Computed values

formula	symmetry	case	theory	remark	result
oxidation of Si(OH)-H at its Si-H bond, on an edge of an H-capped ten-atom cage cluster of silicon mimicking the (100) face, by H2O2 with HCl in aqueous solution	-	3 further explicit waters, etchant at 1 mol/L, its parts already together, multistep oxidation	r²SCAN-D4/SMD//B3LYP-D4	this method missed its lab check; the change with temperature is unreliable	log10 of the pseudo-first-order Eyring rate constant per bond in s⁻¹ at 80 °C and 1 mol/L preassociated etchant -0.3
O vacancy with added H and F near the interface of amorphous HfO2 on amorphous SiO2	-	0.3 Å into the amorphous HfO2 from interface 1	TASK	one site in one model; a metastable level in HSE06; the glass itself may hold the carrier; the same calculation in HSE06 missed its lab check	trap energy E_T − E_V for the +1/0 transition, with respect to the a-HfO2 valence band 0.77 eV; trap energy E_T − E_V for the 0/-1 transition, with respect to the a-HfO2 valence band 4.97 eV
MoH2(EtCp)2 adsorbed on Mo(110) precovered with 9.1 H per nm²	-	1.75 nm² cell	optB88-vdW//rev-vdW-DF2	the same calculation in rev-vdW-DF2 missed its lab check on clean surfaces; an adsorbate's ring lies on the surface, and has nearly left its metal	binding energy to the surface (negative if bound) -4.23 eV
hydrolysis of the Si–Br bond in Si(SiH3)3–Br (a cluster model of halogen-etched silicon) in aqueous solution	-	no further explicit waters, etchant at 1 mol/L, direct path with no adduct	ωB97M-V/SMD//B3LYP-D4	this method missed its lab check; rough, as its top isn't a saddle	overall free-energy barrier ΔG‡ (25 °C, largest climb from the reactants or any earlier minimum) 103.3 kJ mol⁻¹; decadic logarithm of the Eyring–Polanyi rate per bond in s⁻¹ at 25 °C in neat water -5.3
ZrN/o-Hf0.5Zr0.5O2/ZrN stack in short circuit ((001)-oriented Pca2_1 film, N-terminated (111) electrodes)	-	8 cation planes thick, ordered alloy, rock-salt ZrN strained to fit the film, abrupt single-domain model, polarization counted from cubic fluorite	TASK on r²SCAN+rVV10 geometries	not checked against measurements; the electrode is strained by up to 6.7%; an electrode reconstructed	out-of-plane electric field E_z inside the film (negative if antiparallel to P) 2.9 MV/cm
reaction Al(CH3)2Cl* → Al(CH3)Cl* + CH3* on Al/Ni-terminated NiAl(110) precovered with 8.5 CO per nm²	-	0.94 nm² cell	rev-vdW-DF2	this method missed its lab check on clean surfaces' barriers; the barrier may be too high, as the path starts above the reactants' lowest state; any barrier to entering the layer is left out	apparent activation barrier, referenced to the gas-phase reactant 0.17 eV
all-amorphous Al2O3-on-SiO2 stack	-	O atom (bonded to 2 Si at 1.73 to 1.77 Å and 1 Al at 1.81 Å; 3.3 Å from the defect's centre; 1.4 Å into the amorphous SiO2 from the interface) at an O vacancy with added H (charge +3; 0.6 Å into the amorphous Al2O3 from the interface) in a stack	PBEsol ΔSCF on HSE06 geometries	atoms' shifts narrowly missed their lab check; one small model of the interface; includes a wider rearrangement of the stack; atoms move off their sites; the passivant doesn't stay bonded at the defect; includes this model's interface dipole	ΔE_B(O 1s) referenced to the average line position inside the a-Al2O3 layer without the defect 3.95 eV; O 1s core-level shift in the initial-state approximation, relative to the average for atoms inside the amorphous Al2O3 in the absence of the defect 3.65 eV; O 1s CLS, screening part (ref. mean line inside defect-free a-Al2O3) 0.30 eV
SiH3 adsorbed on Si-terminated NbSi2(10-12) precovered with 9.1 Cl per nm²	-	1.53 nm² cell	rev-vdW-DF2	the surface itself rearranges; the layer rearranges into a lower form than its reference; an adsorbed state may be short-lived; the layer has a lower arrangement that the search missed; the search may have missed a lower arrangement of the layer; may include a further rebuilding of the surface	minimum Si-Si bond length between adsorbate and surface 2.39 angstrom; length of the longest Si-H bond within the adsorbed species 1.49 angstrom
hydroxylated monoclinic ZrO2(-111) surface (4.5 bridging OH/nm²)	-	C atom (in C7H11NZr; bonded to H, 2 C and Zr; one of 5 alike) of the adsorbed product of the step O-H* + O-Zr(C5H5)(NMe2)2* → (O)2Zr(C5H5)(NMe2)* + HNMe2 (earlier: ZrCp(NMe2)3 binds at O-H and loses NMe2 as HNMe2), coverage 0.75 per nm²	r²SCAN ΔSCF on r²SCAN+rVV10 geometries	its lab check passed, but had no case like this; the product may have lower forms	E_B(C 1s) (adsorbate-free surface E_vac = 0, calibrated to one experimental line) 289.02 eV
magnesium zinc oxide MgZnO2	Pmc2_1, No. 26	Sc substituting for Zn (Sc_Zn), an ordered alloy	r²SCAN with HSE06 band edges	a further charge may be stable; this method missed its lab check	highest stable charge state 1 e; lowest stable defect charge state 0.00 e
interstitial O near the interface of amorphous Al2O3 on amorphous In3GaZn2O8	-	2.8 Å into the amorphous In3GaZn2O8 from interface 1, bonded to 1 In + 1 O + 1 Zn at charge +2, bonded to 1 Al + 2 In + 1 Zn at charge -2	DFT-HSE06	one site in one model	total spin magnetization in charge state 0 0.00 μB; shortest interatomic distance from the O atom to a bonded neighbor, O, charge state 0 1.448 angstrom; IAO charge of the O atom, charge state 0 -0.56 e
the reaction Si2H6* → SiH3SiH2* + H* on Co/Si-terminated CoSi(100) precovered with 13.7 Si per nm²	-	1.17 nm² cell	rev-vdW-DF2	this method missed its lab check on clean surfaces' barriers; it binds differently on the clean surface	TS energy shift, covered minus clean surface, gas-referenced 2.14 eV
product complex of the gas-phase protolysis Ni(CH2CHCH2)Cp + CH3SH → Ni(CH2CHCH2)(CH3S) + CpH	-	singlet	PW6B95-D3(BJ)//ωB97X-D3(BJ)	not checked against measurements	relative enthalpy at 298 K (vs. separated reactants) 15.2 kJ mol⁻¹
TiN/o-Hf0.5Zr0.5O2/TiN stack in short circuit ((001)-oriented Pca2_1 film, N-terminated (111) electrodes)	-	8 cation planes thick, ordered alloy, rock-salt TiN strained to fit the film, abrupt single-domain model, polarization counted from cubic fluorite, with 1 O added for each outermost cation at its top interface, polarized away from the top interface	r²SCAN+rVV10	not checked against measurements; an electrode reconstructed	polarisation along the film normal at mid-thickness as a proportion of its bulk value 108 %
an extra Ir atom in amorphous Ta2O5	-	charge +1, mean over cells' lowest sites	DFT-r2SCAN	a learned potential made the glass	electrons lost by Ir according to Bader charge analysis 0.76 e; total magnetization 0.0 μB
Br-substituted TiO2-terminated tetragonal SrTiO3(001), initially bare, with 5.0 O per nm² each swapped for 2 Br	-	1.21 nm² cell	r²SCAN+rVV10	a rebuilt layer, which a real surface needn't reach; from a provisional projection	⟨ICOHP⟩ of intact Sr–O back bonds, before modification, surface Sr sites taking up 1 added Br -0.58 eV; ⟨ICOHP⟩ of intact Sr–O backbonds, after modification, surface Sr with 1 added Br -0.50 eV
fifth transition state in the aqueous cleavage of the Si-Si bond of SiF3-Si(SiH3)(GeH3)2 (a cluster model of SiGe) by HF2⁻	-	3 further explicit waters, etchant at 1 mol/L, associative path; at this point: 2 H transfers	ωB97M-V/SMD//B3LYP-D4	-	IAO charge on the central Si atom 2.02 e; leaving Si atom charge (IAO) -0.37 e
amorphous InGaZnO_x (In/Ga/Zn molar ratio 3/2/1)	-	In atom (bonded to 5 O; 3.75 Å from the defect) at interstitial H (charge -1; as a hydroxyl; nearest metals Ga at 2.5 Å, In at 2.7 Å, In at 2.9 Å, In at 2.9 Å and In at 3.0 Å)	DFT-r2SCAN	such values missed their lab check, which had only other elements; a learned potential made the glass; it may ionize in a larger cell; metals trap two of the electrons, and in HSE06 such forms are almost never as stable as charge +1; includes a lasting rearrangement of the glass	¹¹⁵In NMR quadrupolar coupling parameter C_Q -249 MHz; EFG asymmetry parameter η 0.64
hydroxylated α-Al2O3(0001), with 15.3 bridging OH per nm²	-	those unreacted O-H bonds that were held in place (16 per cell) around the step O-H* + O-Hf(OH)3* → (O)2Hf(OH)2* + H2O (earlier: HfCl4 binds at O-H and loses Cl as HCl, then H2O replaces the grafted group's Cl with OH, releasing HCl (three times)), 1.4 nm² cell	finite-field PBEsol	not checked against measurements; each bond is taken as a local mode	total IR absorption intensity of these bonds' stretches in the step's initial state (E-field along the surface normal) 106 km/mol
cubic O3Sc2	-	complex formed by F substituting for O and Mg substituting for Sc (F_O–Mg_Sc), charge 0, on the Sc site with 6 O at 2.12 Å, atom: Mg with 5 O at 2.04 to 2.11 Å and 1 F at 2.20 Å, part of the defect	r²SCAN ΔSCF	such values missed their lab check, which had only other elements; the frozen core may make Mg's shifts 10 to 20% too large	Mg 2p XPS chemical shift vs. Mg on the Sc site (q = -1) 0.44 eV; initial-state contribution to the Mg 2p core-level shift relative to substitutional Mg on the Sc site in charge state -1 0.41 eV; core-hole screening contribution to the Mg 2p binding-energy shift with respect to substitutional Mg_Sc with charge -1 0.03 eV
amorphous InGaZnO_x (In/Ga/Zn molar ratio 5/1/6)	-	Zn atom (bonded to 4 O; 2.71 Å from the defect) at interstitial H (charge -1; as a hydroxyl; nearest metals Zn at 2.5 Å, Zn at 2.6 Å, Ga at 2.6 Å, Zn at 2.7 Å and Zn at 3.0 Å)	LAK on r²SCAN geometries	such values missed their lab check; a learned potential made the glass; it may ionize in a larger cell; metals trap two of the electrons, and in HSE06 such forms are almost never as stable as charge +1; includes a lasting rearrangement of the glass	⁶⁷Zn C_Q 38.8 MHz
the second transition state in the aqueous cleavage of the Si-Ge bond of Si(GeH3)(OH)2-GeH3 (a cluster model of SiGe) by HF2⁻	-	1 further explicit water, etchant at 1 mol/L, associative path; at this point: Si-Ge breaks	B3LYP-D4/C-PCM	-	Si-Ge bond distance (bond to the leaving group) 3.060 angstrom; imaginary frequency magnitude 85 1/cm
pristine NiSi(010) in the Pnma setting with b as the smallest lattice parameter	-	surface Ni atom (bonded to 4 Si, and to N and Ta of the adsorbate; 0.4 Å above the adsorbate-free surface's top heavy atom) beside reacted Ta(NMe2)5 (split into C8H24N4Ta (on Ni and Si) and C2H6N (on Ni and Si)), coverage 0.44 per nm²	r²SCAN+rVV10	the thin slab distorts; the surface is metastable, as it has a lower form; other products may be lower	minimum Ni–Si bond length 2.30 angstrom; distance from Ni to its farthest bonded Si neighbor 2.42 angstrom; d(Ni–N_ads) 2.09 angstrom; d(Ni–Ta_ads) 2.66 angstrom
orthorhombic Pca2_1 Hf0.5Zr0.5O2 with Gd and Ge on 6.25% and 3.12% of the cation sites and compensating V_O on 1.56% of the O sites	-	stress-free, one quasi-random Zr15Hf14Gd2GeO63 cell	r²SCAN+rVV10	-	mass per unit volume 8.054 g cm⁻³; effective frequency of the polar phonons 289 1/cm
reaction Ru(dmbd)(CO)3* → Ru(dmbd)(CO)2* + CO* on Ru(10-15) precovered with 5.9 NH per nm²	-	1.69 nm² cell, dmbd: 2,3-dimethylbutadiene	harmonic transition-state theory on RPBE//rev-vdW-DF2	the layer rearranges into a higher form than its reference, and a lower one may exist; an adsorbed state may be short-lived; the barrier may be far too high, as the path may not begin at the reactant's lowest pose; the search may have missed a lower arrangement of the layer; the barrier may be far too high, as the top wasn't joined to the reactant; no saddle, as the path falls straight to the products; may be too fast, as any rise to the separated fragments isn't counted	log10(k_f/s⁻¹) at 200 °C 12.2; log10(k_f/s⁻¹) at 300 °C 12.4; log10(k_f/s⁻¹) at 400 °C 12.6
monolayer of NbOBr2 isostructural with NbOI2	-	at +2% strain along the halogen-bridged axis with the other axis held, relaxed from a polar start	DFT-r2SCAN	not checked against measurements	unit-cell length along the metal–oxygen chain direction 3.885 angstrom; lattice constant along the halogen-bridged axis 7.174 angstrom; vertical centre-to-centre distance between the highest and lowest atoms 4.17 angstrom; metal dimerization, long minus short metal-metal distance across the halogen bridges 1.058 angstrom; in-plane dipole moment per unit area (2D polarization) 142 pC/m; metal-ion effective charge averaged over its polar off-centering 9.6 e
elementary step WBr5* → WBr4* + Br* on tetragonal WSi2(112) (Si termination) with CH3 pre-adsorbed at 4.8 per nm²	-	1.24 nm² cell	rev-vdW-DF2	the surface itself rearranges; the layer rearranges into a higher form than its reference, and a lower one may exist	length of the breaking W-Br bond in the transition state 3.00 angstrom; ν_imag of the transition state (magnitude, slab frozen) 41 1/cm; net Bader charge of the adsorbate at the transition state -1.29 e; zero-point vibrational energy correction to the forward reaction barrier -0.01 eV
hafnium oxide HfO2	Pca2_1, No. 29	complex formed by C substituting for O and Zr substituting for Hf (C_O–Zr_Hf), charge +1, at a 4-fold site of O, C1 symmetry	HSE06 at r²SCAN's lattice	-	C-O bond distance at the defect site 1.424 angstrom
Ti substituting for Ga near the a-HfO2/a-InGa3Zn2O8 interface	-	0.5 Å into the amorphous InGa3Zn2O8 from interface 2, at a site bonded to 4 O	DFT-HSE06	one site in one model; one charge is only metastable; the glass itself may hold the carrier; includes a wider rearrangement of the stack; not converged with the cell's size	trap energy E_T − E_V for the +1/0 transition, with respect to the a-InGa3Zn2O8 valence band 3.71 eV; conduction band minimum of amorphous InGa3Zn2O8 minus the (+1/0) charge transition level -0.85 eV; trap energy E_T − E_V for the +1/0 transition, with respect to the a-HfO2 valence band 3.63 eV; conduction band minimum of amorphous HfO2 minus the (+1/0) charge transition level 1.93 eV
cubic diamond (C)	-	migration of the N_C–V_C pair, path: the lowest for long-range travel, charge -1	DFT-HSE06	a change of spin could lower the barrier; a rival form or path lies close; the same calculation in r2SCAN missed its lab check	lowest principal value of the elastic dipole difference, saddle point minus orientation-averaged ground state (positive = expansive) -21.5 eV; ΔP_2 (ΔP_1 ≤ ΔP_2 ≤ ΔP_3), principal values of the saddle-point elastic dipole minus the orientation-averaged ground-state dipole, positive = expansive -10.1 eV; maximum eigenvalue of the elastic dipole difference P_saddle − ⟨P_gs⟩, with ⟨ ⟩ the average over orientations (positive = expansive) 33.0 eV
cobalt silicide CoSi2	Fm-3m, No. 225	Os diffusion via vacancies, on Co's site, paired with a vacancy of Co	DFT-r2SCAN	not checked against measurements; the host rearranges differently round the pair and the lone vacancy	binding energy of the solute–vacancy pair (positive values mean binding) 0.21 eV
amorphous GeSe	-	one H2O molecule, at one cell's lowest site, centred 2.92 Å from the nearest atom of the undisturbed glass, closest contact H to Se 2.56 Å	PBE0-D3(BJ) on r²SCAN+rVV10 geometries	not checked against measurements; a learned potential made the glass	E(host + dissolved gas) − E(host) − E(free gas) -0.49 eV